Computed values

compound, symmetry, functional, result
Ca5Pd4Au, P4/mmm, r2SCAN, mean Ca Bader volume 13.5 Å³; mean Pd Bader volume 29.7 Å³; mean Au Bader volume 32.2 Å³
CuAsF₇, Imma, r2SCAN, mean Cu Bader volume 8.9 Å³; mean As Bader volume 5.1 Å³; mean F Bader volume 14.4 Å³
PaPb₂Ag₃Se₆, C2/m, r2SCAN+rVV10, mean Ag Bader volume 20.2 Å³; mean Pb Bader volume 24.3 Å³; mean Pa Bader volume 20.2 Å³; mean Se Bader volume 28.0 Å³
InAg₂Ca, P6₃/mmc, r2SCAN, mean Ca Bader volume 14.3 Å³; mean Ag Bader volume 25.1 Å³; mean In Bader volume 26.4 Å³
Ba2CaBiO6, R-3, r2SCAN, mean Ba Bader volume 24.0 Å³; mean Ca Bader volume 11.0 Å³; mean Bi Bader volume 12.0 Å³; mean O Bader volume 15.1 Å³
Bi₃Gd₅, P6₃/mcm, r2SCAN+rVV10, mean Gd Bader volume 23.6 Å³; mean Bi Bader volume 39.9 Å³
LaAlS3, Pna21, r2SCAN, mean La Bader volume 21.3 Å³; mean Al Bader volume 5.1 Å³; mean S Bader volume 30.1 Å³
Ba2MgAg4Ge3, P-4m2, r2SCAN, mean Ba Bader volume 26.6 Å³; mean Mg Bader volume 8.6 Å³; mean Ag Bader volume 25.1 Å³; mean Ge Bader volume 24.5 Å³
PdIr₂Ta, P4/mmm, r2SCAN, mean Ta Bader volume 11.7 Å³; mean Ir Bader volume 16.9 Å³; mean Pd Bader volume 14.2 Å³
Ca2Cu4GeP3, P-4m2, r2SCAN, mean Ca Bader volume 12.9 Å³; mean Cu Bader volume 13.5 Å³; mean Ge Bader volume 18.1 Å³; mean P Bader volume 20.7 Å³
Al₃CuYGd₂Si₂, Amm2, r2SCAN, mean Gd Bader volume 17.9 Å³; mean Y Bader volume 15.7 Å³; mean Cu Bader volume 21.5 Å³; mean Al Bader volume 14.9 Å³; mean Si Bader volume 28.4 Å³
Ti₂Si₃, Fmmm, r2SCAN, mean Ti Bader volume 10.3 Å³; mean Si Bader volume 17.5 Å³